crystal & system & theory & remark & result \\
\hline
bare Si(100), with buckled dimers (p(2×2)) & reaction AlMe2(OiPr) → AlMe(OiPr)* + Me* (dissociative adsorption), 1.18 nm² cell & rev-vdW-DF2//r2SCAN+rVV10 & not checked against measurements & adsorption energy before reaction (negative if bound) -2.59 eV; reaction energy (from the separated reactants to the product) -3.13 eV; reaction energy (from the separated reactants to the product, at the best site found) -3.20 eV \\
amorphous SiO2 with 4.1 OH per nm² & etch step (*O)3SiF + PF3(g) → (*O)2SiF2 + *OPF2 (PF3 breaking the Si-O back bond), at the Si that starts bonded to F at 1.58, O at 1.60, O at 1.61 and O at 1.63 Å, whose 1.63 Å bond breaks, 1.45 nm² cell & HSE06-D3(BJ)//r2SCAN+rVV10 with a CCSD(T) cluster correction & not checked against measurements; one patch of a glass that a learned potential made; one site of one small amorphous model; the reference surface relaxed to a lower form; the surface is metastable, as it has a lower form & adsorption energy before reaction (negative if bound) -0.43 eV; reaction energy (from the separated reactants to the product) -1.30 eV \\